First-principles data

* KBaHgAs [F-43m, #216]: DFT (PBEsol) elastic constant C44 19.53 GPa, Poisson's ratio (Hill average) 0.255, longitudinal speed of sound in a polycrystal 2.956 km/s, transverse speed of sound in a polycrystal 1.695 km/s, elastic Debye temperature 178.7 K